Simulation summary

* LiBeP (space group P63mc): r²SCAN+rVV10 crystallographic density D_x 2.17 g cm⁻³, ΔE vs. competing phases 39 meV atom⁻¹, cohesive energy per atom 3.65 eV atom⁻¹ [experiment: LiBeP (anti-PbFCl type, P4/nmm): density 1.98 g/cm³]